DFT results

Task: estimate the transition-state theory on rev-vdW-DF2//r2SCAN+rVV10 result for bis(ethylbenzene)molybdenum adsorbed on a full inhibitor layer of acetic acid (bound by AcOH → C2H3O* + O* + ½ H2; 3.9 per nm²) on clean Mo(110) (1.54 nm² cell, gas at 10 Pa) (remark: not checked against measurements; its electronic state is in doubt; with estimated vibrations).
Answer: lg θeq for molecular adsorption at 250 °C, with no reactions considered -4.8

Q: What does r2SCAN give for an O atom (bonded to 1 In, 1 Ga and 1 Zn; 2.85 Å from the defect) at interstitial H (charge -1; as H on metal; nearest metals Zn at 1.6 Å, In at 2.1 Å, Zn at 2.1 Å, Ga at 3.0 Å and In at 3.2 Å) in amorphous InGaZnO4 of low density (4.75 g/cm³) (remark: not checked against measurements; a learned potential made the glass; usually not the lowest form at this charge; without the cell's charged background, about 0.2 eV higher per unit of positive charge; with the core hole its sign may differ)?
A: The initial-state O 1s binding energy relative to the average for oxygen in the defect-free film is 0.04 eV and the initial-state O 1s core-level binding energy shift relative to the same atom in the defect-free structure is -0.17 eV.

Q: What does rev-vdW-DF2 give for the band of the umbrella of CH3 bonded to C (mixed with the wag of CH2 bonded to C and N; 3 modes per cell) at the reacting site after the step Ge-H* + Hf(NEtMe)4 → Ge-Hf(NEtMe)3* + HNEtMe on H–Ge(100)(2×1) with one Ge–H bond per dimer atom (1.3 nm² cell) (remark: the product may have lower forms)?
A: The intensity-weighted average harmonic wavenumber is 1357 cm-1.

Task: estimate the RPBE on r2SCAN+rVV10 geometries result for a shorted capacitor of polar (Pca21) ZrO2 (001) between Al(111) electrodes (8 cation planes thick, fcc Al strained to fit the film, abrupt single-domain model, polarization counted from cubic fluorite) (remark: the same calculation in HSE06 missed its lab check; the electrode is strained by up to 6.5%).
Answer: electron Schottky barrier height with polarization pointing away from the interface 1.22 eV, electron SBH at the interface on the head side of the polarization vector 1.29 eV, hole Schottky barrier height with polarization pointing away from the interface 2.70 eV and hole injection barrier at the electrode to which the polarization points 2.62 eV

Task: estimate the DD-PBE0 result for N on O's site in amorphous In-Ga-Zn oxide (In:Ga:Zn = 10:1:1) (Fermi level at the conduction band minimum, against ½N2 and ½O2) (remark: a learned potential made the glass; not checked against measurements, and a related check on crystals missed).
Answer: site-to-site variation (standard deviation) of ΔHf for the defect with charge +1 0.42 eV and site-to-site variation (standard deviation) of ΔHf for the defect with charge -1 0.31 eV

Task: estimate the rev-vdW-DF2 result for cyclo-[C(CH₂CH₃)(Si)CHCHCHCH] on Si-terminated CoSi₂(111) (remark: this method missed its lab check).
Answer: formation energy relative to CH₄(g), SiH₄(g) and H₂(g) 6.00 eV

Q: What does r2SCAN+rVV10 give for indium-doped HfO₂ in the polar Pca2_1 phase, In on 18.8% of cation sites with compensating V_O on 4.69% of O sites (stress-free, one quasi-random Hf26In6O61 cell) (remark: not checked against measurements)?
A: The direction-averaged optical permittivity is 4.63.

Task: estimate the ωB97M-V/SMD//B3LYP-D4 result for the second transition state in the aqueous cleavage of the Si-O bond of Si(OSi(OH)3)2F-OSi(OH)3 (a cluster model of SiO2) by H3PO4 (3 further explicit waters, etchant at 1 mol/L, associative path; at this point: Si-O breaks and H transfer).
Answer: Wiberg bond index (WBI) for the Si-O bond to the departing group 0.38, IAO charge on the central Si atom 1.95 e and IAO charge q(O) of the leaving atom -0.93 e